Computed values

Formula & Space group & Case & Method & Remark & Result \\
\hline
L11 NiCu & - & +1% (0001) biaxial strain & LDA & doubtful & density of states N(E) averaged over approximately E$_F$ ± 0.2 eV 0.856 states/eV per atom \\
In$_4$Te$_2$SeS & P3m1, no. 156 & -3% (0001) biaxial strain & SevenNet-l3i5+D3(BJ) (machine-learned potential) & - & cell volume per atom 31.1 Å³ per atom \\